isolated neutral S–Sr diatomic system, spin treatment: unrestricted, state: lowest found; scalar-relativistic r²SCAN; S² expectation value at an internuclear distance of 1.1 Å: 2.00; S² expectation value at an internuclear distance of 1.2 Å: 2.00; S² expectation value at an internuclear distance of 1.3 Å: 0.00; S² expectation value at an internuclear distance of 1.4 Å: 2.00; S² expectation value at an internuclear distance of 1.5 Å: 2.00; S² expectation value at an internuclear distance of 1.6 Å: 0.00
a-SiO2 slab carrying 1.4 free OH per nm² of surface, etch step (*O)2SiF2 + HF(g) → (*O)SiF3 + *OH (HF breaking the Si-O back bond, with a neighbouring group of the surface as the proton's relay; once the site has reacted with 1 HF), at the silicon atom that originally has 1.58 and 1.58 Å Si-F bonds and 1.59 and 1.60 Å Si-O bonds, losing the 1.60 Å bond, 1.45 nm² per cell; RPBE//r²SCAN+rVV10 (remark: not checked against measurements; one patch of a glass that a learned potential made; one site of one small amorphous model; the surface is metastable, as it has a lower form); reactant adsorption energy (negative if bound): -0.20 eV
clean Si(001)-2x1, one Sn in the nearest non-bonded like site of the top layer, reaction Si2H6(g) → Si2H5* + H* (dissociative adsorption) at the two atoms of one dimer (bare Si and bare Si), 2.36 nm² supercell; rev-vdW-DF2//r²SCAN+rVV10 (remark: not checked against measurements); adsorption energy before reaction (negative if bound): -0.60 eV; reaction energy relative to the separated reactants: -2.25 eV
the gas-phase ion-pair formation e⁻ + GeCl3(OMe) → GeCl2(OMe)⁺ + Cl⁻ + e⁻; B2GP-PLYP-D3(BJ)//ωB97X-D3(BJ) (remark: not checked against measurements); thermodynamic threshold energy at 0 K: 8.32 eV
loss of one Cl from SiCl2OC(CH3)(CHC(CH3)(O))* to form SiClOC(CH3)(CHC(CH3)(O))* and Cl* on mixed Co/Si-terminated CoSi(100); rev-vdW-DF2 (remark: this method missed its lab check); E_TS − E_IS, with the adsorbed reactant as initial state: 0.33 eV
hexagonal molybdenum phosphide (P-6m2), WC-type phase, stretched in the [2-1-10] direction under uniaxial stress conditions; r2SCAN meta-GGA; transverse strain perpendicular to the loading direction and to [0001] at 1% tensile strain: -0.2 %; transverse strain perpendicular to the loading direction and to [0001] at 2.5% tensile strain: -0.6 %; transverse strain perpendicular to the loading direction and to [0001] at 5% tensile strain: -1.3 %; transverse strain perpendicular to the loading direction and to [0001] at 7.5% tensile strain: -1.9 %; transverse strain perpendicular to the loading direction and to [0001] at 10% tensile strain: -2.7 %; transverse strain perpendicular to the loading direction and to [0001] at 12.5% tensile strain: -3.4 %
the gas-phase dissociation Mo(MeCp)2⁻ → Mo(MeCp)⁻ + MeCp; ωB97M-V//ωB97X-D3(BJ) (remark: not checked against measurements); E_diss at 0 K: 4.94 eV
the gas-phase dissociative ionization e⁻ + TaCl4(OtBu) → TaCl3(OtBu) + Cl⁺ + 2 e⁻; B2GP-PLYP-D3(BJ)//ωB97X-D3(BJ) (remark: not checked against measurements); thermodynamic threshold energy at 0 K: 16.93 eV
single Al adatom at an A-type step on Al(111) with Co in every other edge site; RPBE (remark: the same calculation in r2SCAN+rVV10 missed its lab check on barriers; the adatom is metastable, as it's lower once it enters or rearranges the surface; it may sink or react before it hops; probably depends on the cell's size; the clean slab's structure differs between functionals; the added element's arrangement is assumed); edge-diffusion activation barrier at the lower step edge (hop mechanism): 0.467 eV
HCl on Ge(100)-(2×1) with each dimer atom capped by a single Cl, undissociated, 0.78 molecules/nm²; r²SCAN+rVV10 (remark: not checked against measurements); adsorption energy, defined as E(adsorbate/surface) − E(surface) − E(free adsorbate): -0.16 eV
otherwise clean Si(001)-(2×1) with a Ge top layer, reaction GaCH3* → Ga* + CH3* (decomposition of an adsorbed fragment; the group's CH3 moves to a surface Ge atom that is two bonds from its site) bridging the two atoms of one dimer (Ge and Ge), 2.36 nm² supercell; r²SCAN+rVV10 (remark: the surface rearranged as it relaxed); ZPE(TS) − ZPE(initial state of the path): -0.04 eV
reaction Ru(C2H5)Cp(CO)2* → Ru(CH3CH)Cp(CO)2* + H* on Ru(0001) precovered with 3.1 C2H5 per nm², supercell area of 1.59 nm²; rev-vdW-DF2 (remark: the barrier may be too high, as the path starts above the reactants' lowest state); d(C–H) at the transition state for the bond being cleaved: 1.47 Å; magnitude of the imaginary vibrational wavenumber at the saddle point, slab kept rigid: 760 cm-1; Bader charge on the adsorbate in the transition state (net): -1.01 e; ΔZPE‡ (forward): -0.18 eV
RuAl(110) (clean surface), C atom (in C12H13Ru; bonded to 2 C and Ru, and to Ru of the surface) of reacted (benzene)(1,3-cyclohexadiene)ruthenium (split into C12H13Ru (on Al and Ru) and H (on Ru)), adsorbed at an areal density of 1.00/nm²; PBEsol ΔSCF on r²SCAN+rVV10 geometries (remark: not checked against measurements; other products may be lower); core-level C 1s binding-energy shift (relative to C bonded to H, 2 C and Ru in gaseous Ru(C6H6)(chd), 1.42, 1.43 and 2.13 Å from its heavy neighbours, after adding the adsorbate-free surface's work function): -0.68 eV
hydroxylated monoclinic HfO2(-111) with 2.3 terminal and 2.3 bridging OH/nm², reaction (O)2HfCl2* + H2O → (O)2HfCl(OH)* + HCl (co-reactant's ligand exchange; following O-H* + HfCl4 → O-HfCl3* + HCl and then O-H* + O-HfCl3* → (O)2HfCl2* + HCl; the grafted Hf is bonded to two O of the surface), 1.31 nm² supercell; rev-vdW-DF2//r²SCAN+rVV10 (remark: r2SCAN+rVV10 missed its lab check on barriers; a higher saddle may lie on the way; the products lie above the transition state; the reference surface relaxed to a lower form; the saddle covers only part of the step); surface reaction barrier from the adsorbed reactant, E_act: 1.32 eV; transition state energy with respect to the isolated reactants: -0.10 eV; energetic span of the reaction path, desorption included (largest rise from any state to a later one): 1.80 eV
vacuum-separated ZrO2 (001) slab containing 6 cation layers and constructed from the monoclinic structure (space group P21/c), under -1.5% biaxial strain, clean surfaces; r²SCAN+rVV10 (remark: not checked against measurements); average bond length of 2-fold coordinated surface O: 2.03 Å; mean Bader charge q_B of μ_2-O at the surface: -1.27 e; average bond length of 3-fold coordinated surface O: 2.07 Å; mean Bader charge q_B of μ_3-O at the surface: -1.29 e; average bond length of 4-fold coordinated surface O: 2.24 Å; mean Bader charge q_B of μ_4-O at the surface: -1.37 e
dissociative electron attachment to gas-phase RhCl2(OH) forming OH⁻ and RhCl2; r²SCAN-D4//ωB97X-D3(BJ) (remark: not checked against measurements; a ground state's spin is unsure); thermodynamic threshold energy at 0 K: 0.82 eV
gaseous SiEt4⁺, doublet, cation of: tetraethylsilane; ωB97X-D3(BJ); charge on the Si atom from Hirshfeld population analysis (HPA): 0.47 e; least positive Hirshfeld charge on one ethyl ligand: 0.05 e; most positive Hirshfeld charge on one ethyl ligand: 0.37 e; Hirshfeld spin on Si: 0.17; lowest Hirshfeld spin population on one ethyl ligand: 0.04; highest Hirshfeld spin population on one ethyl ligand: 0.70
breaking of the Si-N bond by F⁻(aq) in silicon nitride modeled as the cluster Si(NH2)2F-NHSiH3, 2 additional H2O treated explicitly, etchant at 1 mol dm⁻³, associative route as a second alternative to the lowest found; ωB97M-V/SMD//B3LYP-D4 (remark: this method missed its lab check; ωB97M-V's Si-N barriers are far below those from measured etch rates); ΔG‡(25 °C, largest rise from reactants or any earlier minimum): 74.0 kJ mol⁻¹
NH2/NH3-terminated AlN(0001), with NH2 on 3/4 and NH3 on 1/4 of the topmost Al atoms, bis(2,4-dimethylpentadienyl)ruthenium adsorbed, surface cell area 1.00 nm²; ωB97M-V//r²SCAN+rVV10 (remark: not checked against measurements; the polar slab has an unscreened field); molecular ΔE_ads (negative for binding): -0.85 eV
cleavage of the Si–N bond of the silicon nitride cluster model Si(NH2)(OH)2-N(SiH3)2 by HF in aqueous solution, 3 extra explicit H2O, [etchant] = 1 M, associative pathway; LC-ωPBE-D3(BJ)/SMD//B3LYP-D4 (remark: this method missed its lab check; in ωB97M-V/SMD it lies below a neighboring minimum, so is no barrier from that side); Gibbs free energy change from the isolated reactants to the second transition state (hydrogen transfer) at 25 °C: 37.3 kJ mol⁻¹; free energy at 25 °C of the third activated complex (2 hydrogen transfers) with the separated reactants taken as zero: 41.3 kJ mol⁻¹
hydroxylated cubic bixbyite In2O3(111) (initial bridging OH density 3.4 nm⁻²) at an adsorbed HF coverage of 2.3 nm⁻², reaction HF(g) → HF(surface, split or whole), 1.78 nm² supercell; rev-vdW-DF2//r²SCAN+rVV10 (remark: not checked against measurements; a rebuilt layer, which a real surface needn't reach); average ΔE of reaction over the coverage range from zero to the present coverage: -1.32 eV; mean ΔE_rxn from 1.1 nm⁻² up to this coverage: -1.28 eV
w-Al0.75Sc0.25N with 6.25% Zr and 2.08% compensating vacancies on the cation sublattice, (0001) growth plane, -2% biaxial strain, disorder represented by a single quasi-random Al32Sc12Zr3N48 supercell; r²SCAN+rVV10 (remark: the same calculation in HSE06 missed its lab check); computed electronic band gap (counting any defect levels): 2.7 eV
rhombohedral LN (R3c), LiNbO3-type crystal, [0-111] shear loading on (01-12), cell otherwise free to relax; r2SCAN meta-GGA; relative volume change at 16.6% shear strain: 2.0 %; relative volume change at 17.5% shear strain: 2.7 %; relative volume change at 17.9% shear strain: 3.4 %; relative volume change at 18.4% shear strain: 4.2 %; relative volume change at 19.2% shear strain: 6.5 %; relative volume change at 21% shear strain: 10.7 %
beta-Ga2O3 (C2/m), Mg on Ga's site, octahedral Ga site, charge -1, no free-carrier scattering, 1e20 defects/cm³, averaged over directions; r²SCAN + T-matrix and Boltzmann transport (remark: this method missed its lab check on dopants that give free carriers); lattice thermal conductivity κ_L at 300 K in the mass-only approximation for defect scattering: 18.1 W/m·K
Ga- and Ta-codoped o-ZrO2 (Pca2₁), Ga at 12.5% and Ta at 12.5% of the cation sublattice, zero pressure, one Zr24Ga4Ta4O64 SQS; HSE06 on r²SCAN+rVV10 geometries (remark: not checked against measurements); computed electronic band gap (counting any defect levels): 5.2 eV
dissociative electron capture by gaseous GeF2I2 to give GeF2I + I⁻; PBE0-D3(BJ)//ωB97X-D3(BJ) (remark: not checked against measurements); thermodynamic threshold energy at 0 K: -0.44 eV
reaction Hf(N(CH3)2)4(NH)* → Hf(N(CH3)2)4* + NH* on Hf/N-terminated HfN(100); r²SCAN+rVV10//rev-vdW-DF2 (remark: the same calculation in rev-vdW-DF2 missed its lab check; the program warned about an electronic state); E_TS − E_IS, with the adsorbed reactant as initial state: 2.11 eV
gas-phase dissociative ionization e⁻ + Si(vinyl)Cl2 → Si(vinyl)Cl⁺ + Cl + 2 e⁻; CCSD(T)//ωB97X-D3(BJ) (remark: not checked against measurements); thermodynamic threshold energy at 0 K: 11.76 eV
p(2×1)-O/Mo(110) (0.5 ML, threefold hollow), C atom (bonded to 2 H and C, and to 2 Mo of the surface) of intact adsorbed C2H4, adsorbed at an areal density of 0.89/nm²; r²SCAN+rVV10 (remark: a bond of the surface opens); d_min(C–H): 1.09 Å; distance from C to its farthest bonded H neighbor: 1.10 Å; d(C–C): 1.50 Å; length of the shortest bond from carbon to surface molybdenum: 2.20 Å; maximum C–Mo bond distance to the substrate: 2.47 Å; height relative to the topmost heavy atom of the surface before adsorption: 0.9 Å
GaAs (F-43m), Sc on Ga's site at the intrinsic stacking fault on (111), charge 0, relative to its site in the bulk; HSE06 on r²SCAN geometries (VASP) (remark: not checked against measurements); site energy at 0.4 Å from the fault center toward the cation face (hexagonal stacking): -0.111 eV; segregation energy E_seg (negative if favourable) in locally hexagonal stacking, 2.9 Å from the fault centre on the anion-face side: -0.060 eV
LaF3(0001) facet, reaction La* + 3 F* + 2 Zn(C2H5)2(g) → La vacancy + LaF(C2H5)2(g) + 2 ZnF(C2H5)(g) at a top La atom (originally bonded to 9 F), 1.33 nm² supercell; rev-vdW-DF2//r²SCAN+rVV10 (remark: r2SCAN+rVV10 missed its lab check on which materials etch); net reaction energy per atom removed: 8.30 eV
aqueous conversion of [Ga(C2H3N3)(OH)(H2O)4]²⁺ (octahedral, singlet, ligand bound by 1 ring N, protonated at ring N) to [Ga(C2H3N3)(OH)(H2O)3]²⁺ (trigonal bipyramidal, singlet, ligand bound by 1 ring N, protonated at ring N), balanced by liquid water; ligand, in any protonation state: 1,2,4-triazole; r²SCAN-D4/SMD//B3LYP-D4 with no outer waters (remark: not checked against measurements); ΔG°(25 °C): 21.9 kJ mol⁻¹